DFT results

Within HSE06, a Hg substitutional on Ag in CaAg₂S₂ (P3̄m1, no. 164) (1-in-18 replacement) is found to have a calculated largest spacing between adjacent energy levels near the Fermi level of 0.832 eV, a calculated occupied-unoccupied gap of 0.316 eV, a net spin magnetic moment per cell of 1 μ_B and a max. atomic spin moment ms of 0.227 μ_B.
Within r2SCAN, the (112̄0) face of V₄C₂PS (P6̄m2, no. 187) (7.6 Å slab) is found to have a density of states within about 0.2 eV of the Fermi energy of 0.718 states/eV per atom.
Within optB88-vdW, a neutral Sb-on-Mg antisite (site 1 of 3) in Ba2Mg4Sn3Sb (P-4m2) (40-atom cell) (remark: doubtful) is found to have a density of states within about 0.4 eV of the Fermi energy of 0.219 states/eV per atom.
Within PBEsol, the (100) surface of CaCo2As2 (P4/nmm) (4.0 Å film) is found to have an average nearest-neighbor distance of 2.387 Å, a film thickness t from the outermost nuclear positions of 2.977 Å and a shortest nearest-neighbor distance of 2.261 Å.